Calculations on Ti on W's site beside O on Se's site in free-standing monolayer 2H-WSe2 with r²SCAN+rVV10 (remark: a lower bound, as the guest's own compounds aren't counted; not checked against measurements) yield a W-rich formation energy of the neutral defect, with Ti and O chemical potentials set by hcp Ti and gaseous O₂ of -3.80 eV and a Se-rich formation energy of the neutral defect, with Ti and O chemical potentials set by hcp Ti and gaseous O₂ of -4.61 eV.
With rev-vdW-DF2, we obtain for Cu_W point defect in suspended monolayer 2H-WS₂ (remark: not checked against measurements) a ΔE_f(q = 0) with μ_Cu from fcc Cu and μ_W from bcc W of 5.60 eV.
With HSE06, we obtain for Cr_Mo+V_S defect complex in free-standing 2H-MoS₂ single layer (remark: a hybrid suits the metal reservoir poorly; not checked against measurements) a formation energy when neutral (from bcc Cr, bcc Mo and α-S) of 4.18 eV.
With rev-vdW-DF2, we obtain for vanadium on Mo's site beside an adatom of H in free-standing monolayer 2H-MoSe2 (remark: the same atoms are lower as another defect; a lower bound, as the guest's own compounds aren't counted; not checked against measurements) a ΔE_f(q = 0) at the Mo-rich limit, with μ_V set by V(bcc) and μ_H by H₂(g) of 0.72 eV and a ΔE_f(q = 0) at the Se-rich limit, with μ_V set by V(bcc) and μ_H by H₂(g) of -1.13 eV.
Calculations on Zr-site Hf in free-standing 1T-ZrS₂ single layer with r²SCAN+rVV10 (remark: not checked against measurements) yield a formation energy when neutral (from hcp Hf and hcp Zr) of -0.01 eV.
Calculations on Pt_Pd point defect in a free-standing Cairo-pentagonal PdSe₂ monolayer with rev-vdW-DF2 (remark: a lower bound, as the guest's own compounds aren't counted; not checked against measurements) yield a neutral defect formation energy (Se-rich, Pt from fcc Pt) of -0.39 eV and a neutral defect formation energy (Pd-rich, Pt from fcc Pt) of -0.01 eV.
Calculations on substitutional defect Cl_S in an unsupported GaS sheet one monolayer thick with rev-vdW-DF2 (remark: not checked against measurements) yield a zero-charge formation energy from gaseous Cl₂ and α-S of 1.06 eV.
Calculations on substitutional defect Ga_In in an unsupported InSe sheet one monolayer thick with r²SCAN+rVV10 (remark: not checked against measurements) yield a q = 0 formation energy w.r.t. solid Ga and solid In of 0.03 eV.
With HSE06, we obtain for Au_Pd point defect in a free-standing Cairo-pentagonal PdS₂ monolayer (remark: a hybrid suits the metal reservoir poorly; a lower bound, as the guest's own compounds aren't counted; not checked against measurements) a neutral defect formation energy (S-rich, Au from fcc Au) of 0.51 eV and a neutral defect formation energy (Pd-rich, Au from fcc Au) of 1.79 eV.
Calculations on Sn-site Cu in free-standing 1T-SnS₂ single layer with r²SCAN+rVV10 (remark: not checked against measurements) yield a formation energy when neutral (from fcc Cu and α-Sn) of 2.70 eV.
Calculations on adsorbed Au atom (Au_ad) on free-standing monolayer 1T-SnSe₂ with rev-vdW-DF2 (remark: not checked against measurements) yield a defect formation energy in the neutral charge state, with the Au chemical potential set by fcc Au of 0.80 eV.
Calculations on O on N's site in free-standing monolayer h-BN with rev-vdW-DF2 (remark: a lower bound, as the guest's own compounds aren't counted; not checked against measurements) yield a ΔE_f, neutral charge state, B-rich, O supplied by O₂ gas of -1.20 eV and a ΔE_f, neutral charge state, N-rich, O supplied by O₂ gas of 1.35 eV.
With r²SCAN+rVV10, we obtain for S-site Te in free-standing 1T-PtS₂ single layer (remark: not checked against measurements) a formation enthalpy of the neutral defect relative to solid Te and α-S of 0.33 eV.
Calculations on Pt-site Re in free-standing 1T-PtSe₂ single layer with HSE06 (remark: a hybrid suits the metal reservoir poorly; a lower bound, as the guest's own compounds aren't counted; not checked against measurements) yield a Pt-rich formation energy for charge state q = 0, with rhenium supplied from its hcp metal of 1.34 eV and a Se-rich formation energy for charge state q = 0, with rhenium supplied from its hcp metal of -0.21 eV.
With HSE06, we obtain for an extra O atom on the surface of free-standing puckered monolayer GeSe (remark: the same atoms are lower as another defect; not checked against measurements) an E^f[D^0] with O₂(g) as the reservoir of -1.16 eV.
With r²SCAN+rVV10, we obtain for Se site substituted by OH in free-standing 2D 1T-ZrSe₂ (remark: depends on the cell's size; not checked against measurements) a formation energy when neutral (from O2 gas, H2 gas and solid Se) of -2.09 eV.